Simulation summary

When Ru on W's site in amorphous W2N (mean over sites) is calculated with PBEsol on r²SCAN geometries (remark: not checked against measurements; a learned potential made the glass; sites were chosen for an easy hop of the host's atom), the binding energy to a neighboring W vacancy (positive = attractive) is 0.01 eV, the migration barrier into a neighboring W vacancy is 1.57 eV and the vacancy-assisted diffusion activation energy measured from the W self-diffusion value (difference of migration barriers, less the binding to the vacancy) is -0.03 eV.
We ran RPBE on r²SCAN geometries on Mo_W substitutional defect in amorphous W2N (mean over sites) (remark: not checked against measurements; a learned potential made the glass; sites were chosen for an easy hop of the host's atom) and found that its binding energy to a neighboring W vacancy (positive = attractive) is 0.03 eV, its migration barrier into a neighboring W vacancy is 1.38 eV and its vacancy-assisted diffusion activation energy measured from the W self-diffusion value (difference of migration barriers, less the binding to the vacancy) is -0.25 eV.
We ran RPBE on r²SCAN geometries on Pt_W substitutional defect in amorphous WN (mean over sites) (remark: not checked against measurements; a learned potential made the glass; some hops differ from the host atom's; some hops don't start from their lowest state; sites were chosen for an easy hop of the host's atom) and found that its binding energy to a neighboring W vacancy (positive = attractive) is -0.24 eV.
We ran r2SCAN on Ru on W's site in amorphous Ta40W35Si25 (mean over sites) (remark: not checked against measurements; a learned potential made the glass; only 2 sites gave a value; sites were chosen for an easy hop of the host's atom) and found that its binding energy to a neighboring W vacancy (positive = attractive) is 0.17 eV, its migration barrier into a neighboring W vacancy is 1.28 eV and its vacancy-assisted diffusion activation energy measured from the W self-diffusion value (difference of migration barriers, less the binding to the vacancy) is -0.44 eV.
We ran RPBE on r²SCAN geometries on Ru_W substitutional defect in amorphous W2C (mean over sites) (remark: not checked against measurements; a learned potential made the glass; sites were chosen for an easy hop of the host's atom) and found that its binding energy to a neighboring W vacancy (positive = attractive) is -0.18 eV, its migration barrier into a neighboring W vacancy is 0.57 eV and its vacancy-assisted diffusion activation energy measured from the W self-diffusion value (difference of migration barriers, less the binding to the vacancy) is -0.06 eV.
We ran PBEsol on r²SCAN geometries on Al_W substitutional defect in amorphous WSi2 (mean over sites) (remark: not checked against measurements; a learned potential made the glass; some hops differ from the host atom's; sites were chosen for an easy hop of the host's atom) and found that its binding energy to a neighboring W vacancy (positive = attractive) is 0.01 eV and its vacancy-assisted diffusion activation energy measured from the W self-diffusion value (difference of migration barriers, less the binding to the vacancy) is -1.38 eV.
When Hf_W substitutional defect in amorphous W2N (mean over sites) is calculated with PBEsol on r²SCAN geometries (remark: not checked against measurements; a learned potential made the glass; sites were chosen for an easy hop of the host's atom), the binding energy to a neighboring W vacancy (positive = attractive) is 0.36 eV and the vacancy-assisted diffusion activation energy measured from the W self-diffusion value (difference of migration barriers, less the binding to the vacancy) is -1.30 eV.
When Ag_W substitutional defect in amorphous WN (mean over sites) is calculated with RPBE on r²SCAN geometries (remark: not checked against measurements; a learned potential made the glass; some hops differ from the host atom's; sites were chosen for an easy hop of the host's atom), the binding energy to a neighboring W vacancy (positive = attractive) is -0.15 eV.
When Ga_W substitutional defect in amorphous W2N (mean over sites) is calculated with r2SCAN (remark: not checked against measurements; a learned potential made the glass; sites were chosen for an easy hop of the host's atom), the binding energy to a neighboring W vacancy (positive = attractive) is 0.04 eV.
We ran RPBE on r²SCAN geometries on Mo_W substitutional defect in amorphous W64B20N16 (mean over sites) (remark: not checked against measurements; a learned potential made the glass; sites were chosen for an easy hop of the host's atom) and found that its binding energy to a neighboring W vacancy (positive = attractive) is 0.02 eV, its migration barrier into a neighboring W vacancy is 0.63 eV and its vacancy-assisted diffusion activation energy measured from the W self-diffusion value (difference of migration barriers, less the binding to the vacancy) is -0.15 eV.
When Rh on W's site in amorphous Ru46W28N26 (mean over sites) is calculated with RPBE on r²SCAN geometries (remark: not checked against measurements; a learned potential made the glass; some hops differ from the host atom's; only 2 sites gave a value; sites were chosen for an easy hop of the host's atom), the binding energy to a neighboring W vacancy (positive = attractive) is -0.14 eV and the vacancy-assisted diffusion activation energy measured from the W self-diffusion value (difference of migration barriers, less the binding to the vacancy) is -0.27 eV.
When B_W substitutional defect in amorphous W2N (mean over sites) is calculated with RPBE on r²SCAN geometries (remark: not checked against measurements; a learned potential made the glass; some hops differ from the host atom's; only 1 site gave a value; sites were chosen for an easy hop of the host's atom), the binding energy to a neighboring W vacancy (positive = attractive) is 0.10 eV and the vacancy-assisted diffusion activation energy measured from the W self-diffusion value (difference of migration barriers, less the binding to the vacancy) is -0.12 eV.
We ran r2SCAN on Ir_W substitutional defect in amorphous WN (mean over sites) (remark: not checked against measurements; a learned potential made the glass; some hops differ from the host atom's; only 2 sites gave a value; sites were chosen for an easy hop of the host's atom) and found that its binding energy to a neighboring W vacancy (positive = attractive) is 0.24 eV and its vacancy-assisted diffusion activation energy measured from the W self-diffusion value (difference of migration barriers, less the binding to the vacancy) is -0.32 eV.
We ran r2SCAN on Ir_W substitutional defect in amorphous W50Si20N30 (mean over sites) (remark: not checked against measurements; a learned potential made the glass; the glass settled further at some sites; sites were chosen for an easy hop of the host's atom) and found that its binding energy to a neighboring W vacancy (positive = attractive) is 0.35 eV.
We ran RPBE on r²SCAN geometries on Be_W substitutional defect in amorphous W2N (mean over sites) (remark: not checked against measurements; a learned potential made the glass; sites were chosen for an easy hop of the host's atom) and found that its binding energy to a neighboring W vacancy (positive = attractive) is -0.12 eV and its vacancy-assisted diffusion activation energy measured from the W self-diffusion value (difference of migration barriers, less the binding to the vacancy) is -0.77 eV.
We ran RPBE on r²SCAN geometries on Na_W substitutional defect in amorphous WN (mean over sites) (remark: not checked against measurements; a learned potential made the glass; only 2 sites gave a value; sites were chosen for an easy hop of the host's atom) and found that its binding energy to a neighboring W vacancy (positive = attractive) is 0.05 eV.
When P on W's site in amorphous W2N (mean over sites) is calculated with RPBE on r²SCAN geometries (remark: not checked against measurements; a learned potential made the glass; some hops differ from the host atom's; sites were chosen for an easy hop of the host's atom), the binding energy to a neighboring W vacancy (positive = attractive) is 0.41 eV.
When Rh on W's site in amorphous Ni55W45 (mean over sites) is calculated with RPBE on r²SCAN geometries (remark: not checked against measurements; a learned potential made the glass; only 1 site gave a value; sites were chosen for an easy hop of the host's atom), the binding energy to a neighboring W vacancy (positive = attractive) is 0.11 eV and the migration barrier into a neighboring W vacancy is 0.55 eV.
When Ag on W's site in amorphous WSi2 (mean over sites) is calculated with r2SCAN (remark: not checked against measurements; a learned potential made the glass; some hops differ from the host atom's; sites were chosen for an easy hop of the host's atom), the binding energy to a neighboring W vacancy (positive = attractive) is 0.64 eV.
When Cu_W substitutional defect in amorphous Ta40W35Si25 (mean over sites) is calculated with PBEsol on r²SCAN geometries (remark: not checked against measurements; a learned potential made the glass; only 1 site gave a value; sites were chosen for an easy hop of the host's atom), the binding energy to a neighboring W vacancy (positive = attractive) is 0.36 eV, the migration barrier into a neighboring W vacancy is 2.14 eV and the vacancy-assisted diffusion activation energy measured from the W self-diffusion value (difference of migration barriers, less the binding to the vacancy) is -0.96 eV.
We ran r2SCAN on Ru on W's site in amorphous W64B20N16 (mean over sites) (remark: not checked against measurements; a learned potential made the glass; sites were chosen for an easy hop of the host's atom) and found that its binding energy to a neighboring W vacancy (positive = attractive) is -0.11 eV, its migration barrier into a neighboring W vacancy is 0.80 eV and its vacancy-assisted diffusion activation energy measured from the W self-diffusion value (difference of migration barriers, less the binding to the vacancy) is 0.02 eV.
We ran RPBE on r²SCAN geometries on In on W's site in amorphous W2N (mean over sites) (remark: not checked against measurements; a learned potential made the glass; some hops differ from the host atom's; sites were chosen for an easy hop of the host's atom) and found that its binding energy to a neighboring W vacancy (positive = attractive) is 0.50 eV.
When Ir_W substitutional defect in amorphous Ru46W28N26 (mean over sites) is calculated with PBEsol on r²SCAN geometries (remark: not checked against measurements; a learned potential made the glass; only 2 sites gave a value; sites were chosen for an easy hop of the host's atom), the binding energy to a neighboring W vacancy (positive = attractive) is 0.07 eV.